Simulation summary

Si0.5Ge0.5(100)-(2×1), with one F on each dimer atom, etch step (*Ge)GeF3 + *Ge-F → *Ge + *Ge + GeF4(g) (GeF4 leaving, with a neighbour's F; once the site has reacted with 2 F2), 1.22 nm² cell / HSE06-D3(BJ)//r2SCAN+rVV10 (remark: r2SCAN+rVV10 missed its lab check on desorption; one random arrangement of the alloy) / reaction energy to the separated products 1.48 eV / desorption energy (E_des) of the gas-phase product 0.45 eV
gaseous Mg(NHMe)2, name: bis(methylamido)magnesium / G0W0@ωB97X-D3(BJ)//ωB97X-D3(BJ) (remark: not checked against measurements) / ionisation energy of occupied level 2, counted from the highest, degenerate levels grouped 11.0 eV / ionisation energy of occupied level 3, counted from the highest, degenerate levels grouped 11.7 eV / ionisation energy of occupied level 4, counted from the highest, degenerate levels grouped 13.6 eV / ionisation energy of occupied level 5, counted from the highest, degenerate levels grouped 13.7 eV / ionisation energy of occupied level 6, counted from the highest, degenerate levels grouped 14.2 eV / ionisation energy of occupied level 7, counted from the highest, degenerate levels grouped 15.3 eV
wurtzite AlN(0001) slab between two WSi2(110) contacts held at equal potential, 8 cation planes thick, tetragonal WSi2 strained to fit the film, abrupt single-domain model, polarized from bottom to top, with one N vacancy in the outermost layer at the bottom interface, one per 75 Å², neutral cell / LDA on r2SCAN+rVV10 geometries (remark: not checked against measurements; an electrode reconstructed) / vacancy creation energy referred to N2 at 0 K, with no correction 3.41 eV
a-In-Ga-O (cation ratio In:Ga = 1:2), Ga atom (bonded to 4 O; 1.73 Å from the defect) at an O vacancy (charge +2; the missing O was bonded to 1 In and 2 Ga; nearest metals Ga at 1.7 Å, Ga at 2.0 Å, In at 2.5 Å, Ga at 3.0 Å and Ga at 3.0 Å) / r²SCAN (remark: not checked against measurements; a learned potential made the glass; without the cell's charged background, about 0.2 eV higher per unit of positive charge; with the core hole its sign may differ) / ΔE_B(Ga 1s, initial state) with respect to the pristine-film Ga average 0.45 eV / Ga 1s binding energy shift without final-state effects, relative to the same atom in the absence of the defect 0.41 eV
α-cristobalite SiO2(101) with a single-silanol density of 4.9 nm⁻², reaction O-H* + Sn(iPr)(NMe2)3 → O-Sn(iPr)(NMe2)2* + HNMe2 (first ligand exchange), 1.63 nm² supercell / HSE06-D3(BJ)//r2SCAN+rVV10 with a ωB97M-V cluster correction (remark: r2SCAN+rVV10 missed its lab check on barriers; no saddle was found; other bonds change too; the barrier from the intact adsorbed state is unknown) / overall activation energy (maximum energy increase from any state to any later state, including desorption) 0.58 eV
monoclinic hafnium oxide [P21/c], Sc–F defect pair (Sc_{Hf}–F_{O}), most stable configuration of each charge state / DD-r2SCAN (remark: the supercell may bias an open shell's anisotropy; not checked against measurements) / sensitivity of the defect formation energy to biaxial tensile strain in the (001) plane, charge state +1, electron chemical potential at the VBM -6 meV/% / slope of defect formation energy vs. tensile strain, uniaxial stress along [100], charge +1, Fermi level at the valence band edge 12 meV/%
aqueous conversion of [Zn(C2H8N2)3]²⁺ (octahedral, singlet, ligand bound by 6 amine N) to [Zn(C2H8N2)3(H2O)]²⁺ (octahedral, singlet, ligand bound by 5 amine N), balanced by liquid water; ligand, in any protonation state: ethylenediamine / LC-ωPBE-D3(BJ)/SMD//B3LYP-D4 with no outer waters (remark: not checked against measurements) / standard Gibbs free energy change at 25 °C 35.6 kJ/mol
amorphous In-Ga-Zn oxide (In:Ga:Zn = 1:1:2), O atom (bonded to 1 In, 1 Ga and 1 Zn; 3.90 Å from the defect) at interstitial H (charge -1; as H on metal; nearest metals Zn at 1.8 Å, Zn at 1.8 Å, Zn at 2.5 Å, Zn at 2.7 Å and In at 3.0 Å) / HSE06 on r2SCAN geometries (remark: such values missed their lab check; a learned potential made the glass; usually not the lowest form at this charge) / C_Q (e²qQ/h) of ¹⁷O 3.90 MHz
gas-phase dissociative electron attachment e⁻ + SiF(OMe)3 → SiF(OMe)2 + OCH3⁻ / CCSD(T)//ωB97X-D3(BJ) (remark: not checked against measurements) / thermochemical threshold at 0 K 3.89 eV
reaction Co(acac)3* → Co(CH3C(O)CHC(CH2)O)(acac)2* + H* on Co/Si-terminated CoSi(100) precovered with 1.9 N(CH3)2 per nm², 1.56 nm² cell, acac: acetylacetonate / r2SCAN+rVV10//rev-vdW-DF2 (remark: the same calculation in rev-vdW-DF2 missed its lab check on clean surfaces' barriers; the energy of spin polarization is rev-vdW-DF2's; any barrier to entering the layer is left out; the slab's lower magnetic state isn't used) / energy of the activated complex relative to the reactant in the gas phase -0.85 eV
step CH3OH* → CH3O* + H* on COD-precovered Ru(0001) (1.3 COD/nm²), 1.59 nm² cell, cod: 1,5-cyclooctadiene / RPBE//rev-vdW-DF2 / forward activation barrier from the adsorbed reactant 0.72 eV / E_a of the reverse step, with the products adsorbed apart as the reference 1.11 eV
decomposition of surface-bound Ir(CH2CHCH2)3 to surface-bound Ir(CH2CHCH2)2(CH2CCH2) and H on Ir(111) with 5.6 coadsorbed CO per nm², surface cell area 1.61 nm² / harmonic transition-state theory on rev-vdW-DF2 (remark: this method missed its lab check on clean surfaces' barriers; the barrier may be too low, as DFT didn't follow the whole path; may be too fast, as any rise to the separated fragments isn't counted) / log10 of the forward rate constant in s⁻¹ at 200 °C 8.0 / log10 of the forward rate constant in s⁻¹ at 300 °C 8.9 / log10 of the forward rate constant in s⁻¹ at 400 °C 9.5
OH-terminated bixbyite In2O3(111) with a bridging OH density of 3.4 nm⁻², adsorbed product of the step O-H* + Sn(NMe2)4 → O-Sn(NMe2)3* + HNMe2, adsorption density 0.56 nm⁻² / r2SCAN on r2SCAN+rVV10 geometries (remark: the product may have lower forms) / ΔE_vac (adsorbate-covered minus adsorbate-free surface) -0.29 eV
gallium arsenide (GaAs), Si–Cu defect pair (Si_{As}–Cu_{Ga}), most stable configuration of each charge state / HSE (remark: the pair may not be bound) / ΔE_form at ε_vol = -1.5% (hydrostatic), q = -3, E_F at VBM -9 meV / change in defect formation energy at -2% biaxial strain in the (001) plane, most favorable orientation, charge state -3, Fermi level at the VBM -271 meV
InGaZnO4 (R3m) with Re on 11.1% of the Zn sites (1.4×10²¹ cm⁻³), crystal with Ga and Zn in separate layers, periodic array of neutral dopants, at the undoped r2SCAN lattice, site symmetry 1, no spin-orbit coupling / LAK on r2SCAN geometries (remark: not checked against measurements; another form is close in energy, and other methods may prefer it) / computed band center of the third-lowest majority-spin impurity band in the gap above the VBM 1.86 eV / computed bottom of the third-lowest majority-spin impurity band in the gap (above the valence band edge) 1.66 eV / computed top of the third-lowest majority-spin impurity band in the gap (above the valence band edge) 1.89 eV / occupation of the third-lowest majority-spin in-gap impurity band 100 % / share on Re of the third-lowest majority-spin impurity band in the gap 54 % / share on Re's neighbors of the third-lowest majority-spin impurity band in the gap 26 %
monoclinic ZrO2 [P21/c], Se on O's site, charge +3, spin 1/2, on the O site with 3 Zr at a mean 2.09 Å, about C1 symmetry, nucleus: O with 4 Zr at 2.11 to 2.33 Å, 3.07 Å from the atom with the most spin / HSE (remark: this charge is never the stable one) / ¹⁷O isotropic hyperfine coupling constant -4.41 MHz / ¹⁷O dipolar hyperfine coupling T (A∥ = a_iso + 2T) -2.24 MHz / C_Q(¹⁷O) -0.94 MHz / EFG asymmetry parameter η 0.21 / integrated spin magnetization in the atom's Voronoi volume 0.017 electrons / net s-electron spin within the atom's projector augmented-wave sphere 0.001 electrons
ZrCl4 adsorbed on bare Nb(110), coverage 0.81 per nm², intact / r2SCAN+rVV10 (remark: partly dissociated, with a bond stretched by over 18%) / shortest bond from adsorbate Zr to surface Nb 2.38 Å / shortest bond from adsorbate Cl to surface Nb 2.56 Å / largest Zr-Cl bond length change upon adsorption 0.503 Å
cubic carbon (C) [Fd-3m], interstitial boron atom at a pure-edge Lomer dislocation, Burgers vector 1/2⟨110⟩, line along ⟨110⟩, glide plane (001), core structure: 5/7 ring, one defect per 10.1 Å of line / r²SCAN (remark: the crystal between the cell's cores is strongly sheared) / d_NN(B) at the dislocation core, q = -1 1.62 Å / Löwdin atomic charge of B at the dislocation core (defect charge state -1) 0.00 e / local magnetic moment of B at the dislocation core, charge state -1 (Hirshfeld partitioning) 0.01 Bohr magnetons / core-centre distance of the minimum-energy site, charge -1 1.5 Å / excess Voronoi volume of its most stable site in the clean dislocation core, for charge state -1 18.4 %
amorphous InGaZnO_x (In/Ga/Zn molar ratio 3/2/1), O atom (neighbours Ga at 1.86 Å (which has 4 O), Zn at 1.99 Å (4 O), In at 2.04 Å (4 O)), pristine, quenched model 5, 1 eV broadening, energies calibrated against the measured ZnO peak / LAK with a full core hole on r2SCAN geometries (remark: such values missed their lab check; a learned potential made the glass) / rising-edge energy at 0.25 Mb in the O K-edge absorption spectrum 531.07 eV / O K-edge absorption centroid position in the 528–548 eV window 538.68 eV / O K-edge XAS peak position (1st of 4 peaks) 534.7 eV / photon energy of O K-edge absorption peak 2 of 4 537.9 eV / energy of the 3rd of 4 peaks in the O K-edge XAS spectrum 544.2 eV / O K-edge NEXAFS peak position (4th of 4) 546.6 eV
F_O in a-InGaZnO4 (cooling rate 270 K/ps) / HISS (remark: a learned potential made the glass; not checked against measurements; the sites that gave a value needn't be typical) / standard deviation over sites of the Fermi level, counted upwards from the conduction band minimum, at which the ion takes two electrons and parts into a neutral O vacancy and a distant ion (charge +1) 0.23 eV
rhombohedral barium titanate, Li-for-Ti substitution (Li_{Ti}) / r²SCAN (remark: this charge state isn't settled) / on-site magnetic moment of Li in the 0 charge state, integrated over the PAW sphere 0.00 Bohr magnetons
a-In-Zn-O (cation ratio In:Zn = 1:1), O atom (bonded to 3 In and 1 Zn; 3.33 Å from the defect) at interstitial H (charge -1; as a hydroxyl; nearest metals In at 2.5 Å, In at 2.7 Å, In at 2.8 Å, In at 2.8 Å and In at 3.1 Å) / r²SCAN (remark: such values missed their lab check; a learned potential made the glass; it may ionize in a larger cell; metals trap two of the electrons, and in HSE06 such forms are almost never as stable as charge +1) / C_Q (e²qQ/h) of ¹⁷O -2.74 MHz / EFG asymmetry parameter η 0.62
tetragonal Ru2Al3 [I4/mmm], free-standing [110] NW (diameter 1.21 nm), 37 atoms per unit cell, composition Al22Ru15 / RPBE on rescaled r2SCAN geometries (remark: functionals differ widely on its moments) / density of states at the Fermi level 0.526 states/(eV atom)
4H-silicon carbide [P63mc], F–Mg defect pair (F_{i}–Mg_{Si}), 4H polytype, charge +1, spin 1, on the quasi-cubic site of Si, about Cs symmetry, nucleus: Si with 4 C at 1.85 to 1.95 Å and 1 Mg at 2.58 Å, 1.87 Å from the atom with the most spin, mean of 2 alike / PBEsol on HSE06 geometries / integrated spin magnetization in the atom's Voronoi volume 0.013 electrons
aqueous cleavage of the Si-O bond of Si(OH)-O at a corner of the cube Si8O12, whose other corners bear H (a cluster model of SiO2) by HF with H3O⁺, with 3 extra water molecules treated explicitly, 1 mol L⁻¹ preassembled etchant, via an associative pathway / PBE0-D3(BJ)/SMD//B3LYP-D4 (remark: this method missed its lab check; the change with temperature is unreliable) / log₁₀(k_TST/s⁻¹) per bond (80 °C, [preassociated etchant] = 1 M) -0.4
La-for-Hf substitution in the TiN(001)/a-HfO2/TiN(001) stack, site coordinated to 1 N and 5 O, 2.5 Å from the electrode's surface plane at interface 1, 8.6×10¹³ cm⁻² / GGA-PBEsol (remark: one site in one model) / defect-to-electrode electron transfer (Bader charge analysis) -0.35 / atoms-in-molecules (AIM) net charge on the lanthanum atom 1.97 e
Al3Sc [Pm-3m], free-standing 1.3 nm thick (110) film, 9 atomic layers, both faces Al-terminated, with 4.2 F atoms/nm² adsorbed in an ordered layer on the top face, 300 K, current along [001] / r²SCAN (remark: not checked against measurements) / width-normalized ballistic conductance at ΔE_F = -0.2 eV 9.54 G₀/nm / width-normalized ballistic conductance at ΔE_F = -0.1 eV 10.1 G₀/nm / width-normalized ballistic conductance at ΔE_F = +0.1 eV 8.70 G₀/nm / width-normalized ballistic conductance at ΔE_F = +0.2 eV 8.22 G₀/nm
cubic niobium carbide (NbC) [Fm-3m], vacancy-mediated Ir diffusion, Nb-site substitutional–vacancy pair, vacancy also on the Nb site / optB86b-vdW on r2SCAN geometries (remark: the same calculation in r2SCAN missed its lab check) / activation energy for diffusion with a frozen-in vacancy concentration 3.94 eV
a-Ga-Zn-O (cation ratio Ga:Zn = 5:1), O atom (bonded to 2 Ga and 1 Zn; 2.67 Å from the defect) at an O vacancy with one H 4.0 Å away (charge +1; as H on metal; the missing O was bonded to 3 Ga; the metals nearest to the vacant site are Ga at 1.7 Å, Ga at 2.1 Å, Ga at 2.4 Å, Ga at 3.0 Å and Ga at 3.4 Å) / r²SCAN (remark: not checked against measurements; a learned potential made the glass; includes a lasting rearrangement of the glass; without the cell's charged background, about 0.2 eV higher per unit of positive charge; with the core hole its sign may differ) / ΔE_B(O 1s, initial state) with respect to the pristine-film O average 0.07 eV / O 1s binding energy shift without final-state effects, relative to the same atom in the absence of the defect 0.01 eV
I-covered Ge(100) at 6.3 I atoms/nm², starting from the clean p(2×2) buckled-dimer surface, reaction HI(g) → I(surface) + 1/2 H2(g), 1.28 nm² surface cell / r2SCAN+rVV10 (remark: this method missed its lab check on metals) / mean ΔE_rxn from zero up to this coverage -1.55 eV
O vacancy plus added H and F near the interface between amorphous Al2O3 and the amorphous SiO2 beneath it, 1.2 Å from interface 1 on the amorphous Al2O3 side / HSE (remark: one site in one model; a nearby site is lower; a lower state of another sort isn't counted; includes a wider rearrangement of the stack; a lower structure may be missing; not checked against measurements) / H + F binding energy vs. free atoms, positive when bound, at fixed charge state +2 8.13 eV / E_b (>0 bound, free-atom H and F reference) with E_F at the valence band edge of a-Al2O3 8.13 eV / dissociation energy into a free H atom plus a free F atom, Fermi level at midgap of amorphous Al2O3 8.40 eV
BCl3 adsorbed on α-Al2O3(1-102) fluorinated to 8.2 terminal (μ1) F and 8.2 bridging F per nm², molecular adsorption, coverage 0.82 nm⁻² / ωB97M-V//r2SCAN+rVV10 (remark: not checked against measurements; the surface is metastable, as it has a lower form; a bond of the surface opens) / E_ads (negative for stable adsorption) -0.72 eV